Simulation summary

GaInSb2 deformed to −0.8% strain by VASP (HSE06, coarse mesh) -> radiative recombination coefficient B 0.878 10⁻¹⁰ cm³/s, log10 of the direct hole Auger coefficient Cp -26.13 cm⁶/s, energy offset of the lowest satellite valley (X or L) 0.293 eV
GaSb at +2% strain by golden rule on k·p from HSE with spin-orbit coupling, exact exchange interpolated by composition -> radiative recombination coefficient B 2.40 10⁻¹⁰ cm³/s